Computed values

Within DFT-PBEsol, a neutral germanium monovacancy (V_Ge) in rhombohedral Sc2GeN [No. 166] (relative to the pure elements, supercell of 28 atoms) is found to have an E_f of 2.07 eV.
Within DFT-HSE06, orthorhombic InLaOSe2(110) [No. 39] (t_film = 10.6 Å) is found to have a conduction band minimum below the vacuum level of 3.44 eV.
Within MACE-MPA-0 (machine-learned potential), the (10-10) surface of LaRh2 [P63/mmc] (13.9 Å film) is found to have a γ_surf of 1.27 J m-2.
Within DD-RSH-CAM, monoclinic BiNa2SbTe4 [No. 10] is found to have a calculated largest Eg near the Fermi energy of 1.283 eV and a calculated energy gap between occupied and unoccupied states of 1.283 eV.